Computed values

| compound | symmetry | case | theory | remark | result |
|---|---|---|---|---|---|
| Y4PdAg2Ga | R-3m | (10-10) facet, 4.3 Å film | HISS | - | theoretical band gap 0.00 eV |
| YLuO3 | R-3 | substitutional Ti impurity at the Y site, 1 in 6 | HLE17 | - | net spin magnetisation per cell 1 μB; maximum local spin moment 0.921 μB |
| Cd2SeTe | P4/nmm | (100) facet, 6.3 Å film | PET-MAD-S 1.6 (machine-learned potential) | - | surface energy 0.53 J m⁻² |
| MgCu2P2O8 | P1 | neutral interstitial P, 26-atom cell | r2SCAN+D4 | doubtful: the moment doesn't fit the electron count, so bands are partly filled on this k-mesh | net spin magnetisation per cell 1.592 μB; maximum local spin moment 0.517 μB |
| Pt3Ag2 | P-3m1 | - | DFT (LDA) | - | average DOS within approximately ±0.4 eV of the Fermi level 0.865 states/eV per atom |
| FeCoNi4 | Pm | - | DFT-PBEsol | - | unit-cell edge length a 3.467 Å; cell parameter along the b axis 3.518 Å; cell length c 5.459 Å; calculated density 9.192 g/cm^3; mean nearest-neighbour distance 2.435 Å; mean interatomic distance between nickel and its 12 nearest neighbouring atoms 2.461 Å |
| Hf3MnIr2 | P4/mmm | neutral vacant Mn site, 24-atom cell | DFT-HSE06 | - | average DOS within approximately ±0.4 eV of the Fermi level 0.348 states/eV per atom |
| Na2CdSTe | P3m1 | (11-20) facet, 6.8 Å film | DFT-HSE06 | - | surface energy 0.36 J m⁻² |